Simulation summary

[PBEsol (partly with r²SCAN force constants) + T-matrix and Boltzmann transport] zinc-blende AlP [F-43m], Ga on Al's site, neutral (remark: the same calculation in r2SCAN missed its lab check): defect concentration n_d that lowers κ_L by 10% at 300 K = 1.3e+19 per cm³, defect concentration n_d that lowers κ_L by 50% at 300 K = 2.3e+20 per cm³
[HSE06 (partly with r²SCAN force constants) + T-matrix and Boltzmann transport] 4H-silicon carbide [P63mc], Cr incorporated on the Si sublattice, 4H phase, Si h-site, charge q = 0, 2 unpaired spins, isotropic average (remark: the same calculation in r2SCAN missed its lab check; leaves out scattering by the defect's spin or reorientation; from a small supercell, whose images affect the defect strongly): defect concentration n_d that lowers κ_L by 10% at 300 K = 7.3e+18 per cm³, defect concentration n_d that lowers κ_L by 50% at 300 K = 1.5e+20 per cm³
[PBEsol (partly with r²SCAN force constants) + T-matrix and Boltzmann transport] rutile tin dioxide [P42/mnm], H interstitial defect, charge state +1, free-carrier scattering neglected, directionally averaged (remark: the same calculation in r2SCAN missed its lab check on dopants that give free carriers; the defect's scattering is probably a little low): defect concentration n_d that lowers κ_L by 10% at 300 K = 8e+19 per cm³
[PBEsol (partly with r²SCAN force constants) + T-matrix and Boltzmann transport] zinc blende gallium arsenide [F-43m], Bi incorporated on the As sublattice, uncharged (remark: the same calculation in r2SCAN missed its lab check): defect concentration n_d that lowers κ_L by 10% at 300 K = 6e+18 per cm³, defect concentration n_d that lowers κ_L by 50% at 300 K = 1.6e+20 per cm³
[PBEsol (partly with r²SCAN force constants) + T-matrix and Boltzmann transport] diamond cubic silicon [Fd-3m], substitutional Zr dopant, charge-neutral defect, Zr displaced from the lattice site after relaxation (remark: the same calculation in r2SCAN missed its lab check; from a small supercell, whose images affect the defect strongly): defect concentration n_d that lowers κ_L by 10% at 300 K = 2.5e+18 per cm³, defect concentration n_d that lowers κ_L by 50% at 300 K = 5.2e+19 per cm³
[r²SCAN + T-matrix and Boltzmann transport] C [Fd-3m], Y on C's site, charge -1, no free-carrier scattering (remark: this method missed its lab check on dopants that give free carriers): defect concentration n_d that lowers κ_L by 10% at 300 K = 1.2e+18 per cm³, defect concentration n_d that lowers κ_L by 50% at 300 K = 1.5e+19 per cm³
[PBEsol (partly with r²SCAN force constants) + T-matrix and Boltzmann transport] zinc blende aluminum arsenide [F-43m], Sb incorporated on the Al sublattice, uncharged (remark: the same calculation in r2SCAN missed its lab check; from a small supercell, whose images affect the defect strongly): defect concentration n_d that lowers κ_L by 10% at 300 K = 1.2e+18 per cm³, defect concentration n_d that lowers κ_L by 50% at 300 K = 2.7e+19 per cm³
[HSE06 (partly with r²SCAN force constants) + T-matrix and Boltzmann transport] monoclinic hafnia, N incorporated on the O sublattice, threefold-coordinated O site, -1 charge state, free-carrier scattering neglected, directionally averaged (remark: the same calculation in r2SCAN missed its lab check on dopants that give free carriers; the defect's scattering is probably a little low; the host's anharmonic force constants fit less well than usual): defect concentration n_d that lowers κ_L by 10% at 300 K = 4.2e+20 per cm³
[r²SCAN + T-matrix and Boltzmann transport] ZB indium arsenide, S incorporated on the As sublattice, +1 charge state, excluding phonon scattering by free carriers (remark: this method missed its lab check on dopants that give free carriers; the defect's scattering is probably a little low; the host's gap nearly or wholly closes in this functional): defect concentration n_d that lowers κ_L by 10% at 300 K = 5.4e+19 per cm³
[HSE06 (partly with r²SCAN force constants) + T-matrix and Boltzmann transport] hexagonal gallium nitride, Pb incorporated on the Ga sublattice, charge state +1, free-carrier scattering neglected, directionally averaged (remark: the same calculation in r2SCAN missed its lab check on dopants that give free carriers; the defect's scattering is probably a little low; from a small supercell, whose images affect the defect strongly): defect concentration n_d that lowers κ_L by 10% at 300 K = 3.3e+18 per cm³, defect concentration n_d that lowers κ_L by 50% at 300 K = 6.4e+19 per cm³
[PBEsol (partly with r²SCAN force constants) + T-matrix and Boltzmann transport] alpha-aluminum oxide [R-3c], As incorporated on the Al sublattice, q = -2, As displaced from the lattice site, without electron-phonon scattering, isotropic average (remark: the same calculation in r2SCAN missed its lab check on dopants that give free carriers; the defect's scattering is probably a little low): defect concentration n_d that lowers κ_L by 10% at 300 K = 1.5e+19 per cm³, defect concentration n_d that lowers κ_L by 50% at 300 K = 2.3e+20 per cm³
[r²SCAN + T-matrix and Boltzmann transport] zinc-blende GaP [F-43m], H on P's site, charge +2, H relaxed off the site, no free-carrier scattering (remark: this method missed its lab check on dopants that give free carriers; the defect's scattering is probably a little low; rough, as an atom is too loosely held to be harmonic): defect concentration n_d that lowers κ_L by 10% at 300 K = 5.2e+17 per cm³, defect concentration n_d that lowers κ_L by 50% at 300 K = 1.1e+19 per cm³
[PBEsol (partly with r²SCAN force constants) + T-matrix and Boltzmann transport] zinc-blende GeSi [F-43m], Re on Si's site, ordered model, charge -1, no free-carrier scattering (remark: the same calculation in r2SCAN missed its lab check on dopants that give free carriers; the real, disordered material conducts heat much less well): defect concentration n_d that lowers κ_L by 10% at 300 K = 8.2e+17 per cm³, defect concentration n_d that lowers κ_L by 50% at 300 K = 3e+19 per cm³
[HSE06 (partly with r²SCAN force constants) + T-matrix and Boltzmann transport] wurtzite zinc oxide [P63mc], Mg incorporated on the Zn sublattice, uncharged defects, mean over crystal directions (remark: the same calculation in r2SCAN missed its lab check): defect concentration n_d that lowers κ_L by 10% at 300 K = 1.1e+20 per cm³
[HSE06 (partly with r²SCAN force constants) + T-matrix and Boltzmann transport] rutile germania [P42/mnm], N incorporated on the O sublattice, charge state -1, free-carrier scattering neglected, directionally averaged (remark: the same calculation in r2SCAN missed its lab check on dopants that give free carriers; the defect's scattering is probably a little low): defect concentration n_d that lowers κ_L by 10% at 300 K = 2.8e+20 per cm³
[HSE06 (partly with r²SCAN force constants) + T-matrix and Boltzmann transport] MgO (magnesium oxide) [Fm-3m], Ge incorporated on the Mg sublattice, +2 charge state, excluding phonon scattering by free carriers (remark: the same calculation in r2SCAN missed its lab check on dopants that give free carriers; the defect's scattering is probably a little low): defect concentration n_d that lowers κ_L by 10% at 300 K = 3.7e+19 per cm³, defect concentration n_d that lowers κ_L by 50% at 300 K = 5.6e+20 per cm³
[HSE06 (partly with r²SCAN force constants) + T-matrix and Boltzmann transport] zinc blende gallium antimonide [F-43m], Ge incorporated on the Sb sublattice, -1 charge state, excluding phonon scattering by free carriers (remark: the same calculation in r2SCAN missed its lab check on dopants that give free carriers; the defect's scattering is probably a little low): defect concentration n_d that lowers κ_L by 10% at 300 K = 6.9e+19 per cm³, defect concentration n_d that lowers κ_L by 50% at 300 K = 9.4e+20 per cm³
[PBEsol (partly with r²SCAN force constants) + T-matrix and Boltzmann transport] ZnInGaO4 (indium gallium zinc oxide) [R3m], Fe incorporated on the In sublattice, ordered supercell, charge state 0, 5 unpaired spins, isotropic average (remark: the same calculation in r2SCAN missed its lab check; leaves out scattering by the defect's spin or reorientation; the real, disordered material conducts heat much less well): defect concentration n_d that lowers κ_L by 10% at 300 K = 2.3e+20 per cm³
[r²SCAN + T-matrix and Boltzmann transport] wurtzite aluminum nitride [P63mc], P incorporated on the Al sublattice, charge state +2, free-carrier scattering neglected, directionally averaged (remark: this method missed its lab check on dopants that give free carriers; the defect's scattering is probably a little low): defect concentration n_d that lowers κ_L by 10% at 300 K = 2.9e+19 per cm³, defect concentration n_d that lowers κ_L by 50% at 300 K = 5.2e+20 per cm³
[r²SCAN + T-matrix and Boltzmann transport] β-silicon nitride, Sb incorporated on the Si sublattice, defect charge -1, off-center Sb resembling an interstitial next to a vacancy, scattering by free carriers excluded, mean over crystal directions (remark: this method missed its lab check on dopants that give free carriers; the defect's scattering is probably a little low; this method makes the pure crystal's conductivity far too high; a defect's relative effect may be much too large): defect concentration n_d that lowers κ_L by 10% at 300 K = 2.4e+18 per cm³, defect concentration n_d that lowers κ_L by 50% at 300 K = 3.4e+19 per cm³
[r²SCAN + T-matrix and Boltzmann transport] germanium-I, substitutional vanadium dopant, charge state -1, 2 unpaired electrons, free-carrier scattering neglected (remark: this method missed its lab check on dopants that give free carriers; leaves out scattering by the defect's spin or reorientation): defect concentration n_d that lowers κ_L by 10% at 300 K = 1.2e+19 per cm³, defect concentration n_d that lowers κ_L by 50% at 300 K = 2.4e+20 per cm³
[HSE06 (partly with r²SCAN force constants) + T-matrix and Boltzmann transport] c-boron phosphide, Ge incorporated on the B sublattice, +1 charge state, excluding phonon scattering by free carriers (remark: the same calculation in r2SCAN missed its lab check on dopants that give free carriers; from a small supercell, whose images affect the defect strongly): defect concentration n_d that lowers κ_L by 10% at 300 K = 1.4e+18 per cm³, defect concentration n_d that lowers κ_L by 50% at 300 K = 3.5e+19 per cm³
[PBEsol (partly with r²SCAN force constants) + T-matrix and Boltzmann transport] bixbyite indium(III) oxide, Cl incorporated on the O sublattice, +1 charge state, excluding phonon scattering by free carriers (remark: the same calculation in r2SCAN missed its lab check on dopants that give free carriers; the defect's scattering is probably a little low): defect concentration n_d that lowers κ_L by 10% at 300 K = 9.5e+19 per cm³
[PBEsol (partly with r²SCAN force constants) + T-matrix and Boltzmann transport] ZB indium phosphide, Sc incorporated on the In sublattice, uncharged (remark: the same calculation in r2SCAN missed its lab check): defect concentration n_d that lowers κ_L by 10% at 300 K = 4.2e+18 per cm³, defect concentration n_d that lowers κ_L by 50% at 300 K = 6.2e+19 per cm³
[PBEsol (partly with r²SCAN force constants) + T-matrix and Boltzmann transport] BN [F-43m], vacancy on N's site, charge +1, no free-carrier scattering (remark: the same calculation in r2SCAN missed its lab check on dopants that give free carriers; the defect's scattering is probably a little low; from a small supercell, whose images affect the defect strongly; a lower structure may have been missed; this charge state may not be the stable one): defect concentration n_d that lowers κ_L by 10% at 300 K = 6e+18 per cm³, defect concentration n_d that lowers κ_L by 50% at 300 K = 9e+19 per cm³